DFT results

Task: estimate the r²SCAN+rVV10 result for Tl5InTe4 [P-1].
Answer: formation energy -0.34 eV per atom

Q: What does r²SCAN give for RbCu2VS4 [Ama2]?
A: The formation energy is -0.99 eV per atom.

Task: estimate the r²SCAN+rVV10 result for NaPbLaF6 [P3].
Answer: formation energy -3.56 eV per atom

Task: estimate the r²SCAN+rVV10 result for BaRu2P2 [I4/mmm].
Answer: formation energy -1.08 eV per atom

Q: What does r²SCAN give for Cs3AuSn2Sb2 [Cmm2]?
A: The formation energy is -0.33 eV per atom.

Task: estimate the r²SCAN result for LiGeBO4 [I-4].
Answer: formation energy -2.17 eV per atom

Task: estimate the r²SCAN+rVV10 result for MnP-type vanadium monosulfide (NSP calculation).
Answer: formation energy -1.08 eV per atom
In experiments on VS (phase not stated), the formation enthalpy is -188 kJ/mol (298 K).

Task: estimate the r²SCAN+U result for MnThF6 [Pmn2_1].
Answer: formation energy -3.88 eV per atom

Task: estimate the r²SCAN result for SrGeN2 [Pna2_1].
Answer: formation energy -0.69 eV per atom

Task: estimate the r²SCAN+U result for Ti2TcO6 [Imm2].
Answer: formation energy -2.73 eV per atom

Q: What does r²SCAN+rVV10 give for Co3Mn2O6(OH)4 [Cm]?
A: The formation energy is -1.49 eV per atom.

Q: What does r²SCAN+U+rVV10 give for CrSbO4 [P-421m]?
A: The formation energy is -2.00 eV per atom.